First-principles data

Within r²SCAN, a sheet of GeInGaTe4 (on the lattice of GeBiGaTe4) is found to have an average nearest-neighbour interatomic distance of 2.863 Å, a z_max − z_min of the atomic positions of 10.13 Å and an average distance from the In site to its 6 nearest neighbors of 3.012 Å.